Simulation summary

crystal; system; method; remark; result
rhombohedrally stacked 8-layer WS2 with the layer sequence AbA BcB CaC AbA BcB CaC AbA BcB; sites lettered from the bottom, anions in capitals; r2SCAN+rVV10; -; "interlayer gap d between layers 1 and 2 from the bottom, measured between facing atomic planes 3.132 angstrom; interlayer gap d between layers 2 and 3 from the bottom, measured between facing atomic planes 3.123 angstrom; interlayer gap d between layers 3 and 4 from the bottom, measured between facing atomic planes 3.120 angstrom; interlayer gap d between layers 4 and 5 from the bottom, measured between facing atomic planes 3.120 angstrom; interlayer gap d between layers 5 and 6 from the bottom, measured between facing atomic planes 3.120 angstrom; interlayer gap d between layers 6 and 7 from the bottom, measured between facing atomic planes 3.122 angstrom"
InP (indium monophosphide); point defect P_i, charge 0, spin 1/2, about Cs symmetry, nucleus: In with 4 P at 2.52 to 2.57 Å, 4.12 Å from the atom with the most spin; HSE06; the isotropic part lacks core polarization; "isotropic part of the ¹¹⁵In hyperfine interaction -38.2 MHz; axial hyperfine parameter b for indium-115 (with A∥ = a + 2b) -1.67 MHz"
Si2H6(a) → SiH3SiH2(a) + H(a) on the Mo(110) surface with a preadsorbed fluorine density of 7.1 atoms/nm²; 1.12 nm² cell; harmonic transition-state theory on r2SCAN+rVV10//rev-vdW-DF2; "the same calculation in rev-vdW-DF2 missed its lab check on clean surfaces' barriers; the barrier may be far too high, as the path may not begin at the reactant's lowest pose; the layer rearranges into a higher form than its reference, and a lower one may exist"; base-10 logarithm of the reaction probability per incident gas molecule at 300 °C, if not blocked by the layer 0.0
gas-phase reaction TeHI → TeH + I; -; a collision-limit estimate on ωB97M-V//PBE0-D3(BJ); "not checked against measurements; spin-orbit coupling is treated only roughly"; "upper bound on log10(k∞/s⁻¹) at 200 °C -0.7; upper bound on log10(k∞/s⁻¹) at 300 °C 2.0; upper bound on log10(k∞/s⁻¹) at 400 °C 3.9"